DFT results

r2SCAN+rVV10 gives a surface Ta atom (bonded to 3 N, and to Cl of the adsorbate; level with the adsorbate-free surface's top heavy atom; one of 5 alike) beside reacted HfCl4 (split into Cl2Hf (on Ta) and 2 × Cl (on Ta)) on bare θ-TaN(0001), ending in Ta (at a coverage of 1.12/nm²) (remark: the surface is metastable, as it has a lower form; other products may be lower) a shortest Ta-N bond distance of 2.22 Å, a maximum bond distance r_max(Ta–N) of 2.27 Å and a tantalum–chlorine bond distance to the adsorbate of 2.49 Å.